bond scission in a free Mn(OH) molecule yielding Mn and OH / ωB97M-V//ωB97X-D3(BJ) (remark: not checked against measurements) / energy required to break the bond at T = 0 K: 3.10 eV